Q: What does r²SCAN give for Ba2AgIn3 (Cm)?
A: The Ba 5d projected DOS at the Fermi level (states/eV per Ba atom) is 0.67, the Ag 4d projected DOS at the Fermi level (states/eV per Ag atom) is 0.052, the In 5s projected DOS at the Fermi level (states/eV per In atom) is 0.039 and the In 5p projected DOS at the Fermi level (states/eV per In atom) is 0.64.

Q: What does r²SCAN give for Zr2TiNi2Pd2As4 (Pm)?
A: The Zr 4d projected DOS at the Fermi level (states/eV per Zr atom) is 0.20, the Ti 3d projected DOS at the Fermi level (states/eV per Ti atom) is 0.34, the Ni 3d projected DOS at the Fermi level (states/eV per Ni atom) is 0.14, the Pd 4d projected DOS at the Fermi level (states/eV per Pd atom) is 0.074, the As 4s projected DOS at the Fermi level (states/eV per As atom) is 0.004 and the As 4p projected DOS at the Fermi level (states/eV per As atom) is 0.065.

Task: estimate the r²SCAN result for HfReSi2 (Pbam).
Answer: Hf 5d projected DOS at the Fermi level (states/eV per Hf atom) 0.56, Re 5d projected DOS at the Fermi level (states/eV per Re atom) 0.90 and Si 3p projected DOS at the Fermi level (states/eV per Si atom) 0.14

Q: What does r²SCAN give for Mg6In2N (P4/mmm)?
A: The In 5s projected DOS at the Fermi level (states/eV per In atom) is 0.059, the In 5p projected DOS at the Fermi level (states/eV per In atom) is 0.77 and the N 2p projected DOS at the Fermi level (states/eV per N atom) is 0.17.

Q: What does r²SCAN give for Hf2TiInN (P4/mmm)?
A: The Hf 5d projected DOS at the Fermi level (states/eV per Hf atom) is 0.56, the Ti 3d projected DOS at the Fermi level (states/eV per Ti atom) is 0.23, the In 5s projected DOS at the Fermi level (states/eV per In atom) is 0.005, the In 5p projected DOS at the Fermi level (states/eV per In atom) is 0.063 and the N 2p projected DOS at the Fermi level (states/eV per N atom) is 0.052.

Q: What does r²SCAN give for Ca2Rh2GeSi (P4mm)?
A: The Ca 3d projected DOS at the Fermi level (states/eV per Ca atom) is 0.49, the Rh 4d projected DOS at the Fermi level (states/eV per Rh atom) is 0.35, the Ge 4s projected DOS at the Fermi level (states/eV per Ge atom) is 0.031, the Ge 4p projected DOS at the Fermi level (states/eV per Ge atom) is 0.35 and the Si 3p projected DOS at the Fermi level (states/eV per Si atom) is 0.32.

Q: What does r²SCAN give for YAgPb (P-62m)?
A: The Y 4d projected DOS at the Fermi level (states/eV per Y atom) is 0.27, the Ag 4d projected DOS at the Fermi level (states/eV per Ag atom) is 0.013, the Pb 6s projected DOS at the Fermi level (states/eV per Pb atom) is 0.002 and the Pb 6p projected DOS at the Fermi level (states/eV per Pb atom) is 0.079.

Task: estimate the r²SCAN+rVV10 result for EuYbInS4 (Pnma).
Answer: S 3p projected DOS at the Fermi level (states/eV per S atom) 0.087